Q: What does GAM give for a (112̄0)-oriented rhombohedral YNi₄ZnSn₂ surface (#166) (10.5 Å thick film) (remark: doubtful: it includes the strain energy of another functional's geometry)?
A: The surface energy per unit area is 1.23 J/m².

Q: What does r²SCAN+SOC give for a (001)-oriented orthorhombic Sc₃SeS₂ surface (#71) (11.1 Å thick film)?
A: The surface energy per unit area is 1.25 J/m².

Task: estimate the HISS result for a (001)-oriented tetragonal Ca₄Mg surface (#114) (7.7 Å thick film) (remark: doubtful: it includes the strain energy of another functional's geometry).
Answer: surface energy per unit area 0.57 J/m²

Q: What does HSEsol+SOC give for the (100) surface of Ag5F3Br2 (C2/m) (5.1 Å film) (remark: doubtful: it includes the strain energy of another functional's geometry)?
A: The surface energy per unit area is 0.25 J/m².

Q: What does LAK give for a (110)-oriented tetragonal LiAlO₂ surface (#141) (5.5 Å thick film) (remark: doubtful: it includes the strain energy of another functional's geometry)?
A: The surface energy per unit area is 2.06 J/m².

Task: estimate the BEEF-vdW result for the (11-20) surface of HgSbAs (P3m1) (9.9 Å film) (remark: doubtful: it includes the strain energy of another functional's geometry).
Answer: surface energy per unit area 0.20 J/m²

Q: What does HSE06 give for a (112̄0)-oriented hexagonal Sc₂PBi surface (#194) (7.6 Å thick film) (remark: doubtful: it includes the strain energy of another functional's geometry)?
A: The surface energy per unit area is 1.09 J/m².

Q: What does r2SCAN give for a (100)-oriented tetragonal HfTa₂Ge₂ surface (#127) (10.4 Å thick film)?
A: The surface energy per unit area is 2.38 J/m².

Q: What does r²SCAN+D4 give for a (100)-oriented tetragonal In₂AlPSb₂ surface (#119) (8.8 Å thick film)?
A: The surface energy per unit area is 0.64 J/m².

Q: What does vdW-DF2 give for a (100)-oriented tetragonal ScZrIn surface (#107) (6.6 Å thick film) (remark: doubtful: it includes the strain energy of another functional's geometry)?
A: The surface energy per unit area is 1.05 J/m².

Q: What does HSE06 give for the (001) surface of TlCl (Fm-3m) (19.0 Å film)?
A: The surface energy per unit area is 0.05 J/m².

Q: What does PBEsol give for the (001) surface of ScZr4N4 (I4/m) (4.5 Å film)?
A: The surface energy per unit area is 1.63 J/m².

Q: What does PET-OMat-S (machine-learned potential) give for the (110) surface of V2Ir3Zn (P4/mmm) (7.9 Å film)?
A: The surface energy per unit area is 2.50 J/m².

Task: estimate the r2SCAN result for a (100)-oriented tetragonal CaNi₂Cu₄ surface (#139) (9.3 Å thick film).
Answer: surface energy per unit area 1.48 J/m²

Q: What does MACE-MPA-0 (machine-learned potential) give for the (10-11) surface of Ni4Zn (R-3m) (8.6 Å film)?
A: The surface energy per unit area is 2.19 J/m².

Task: estimate the HSE06 result for a (112̄0)-oriented rhombohedral Cd₃Zn₂Se₂Te₃ surface (#160) (6.5 Å thick film).
Answer: surface energy per unit area 0.29 J/m²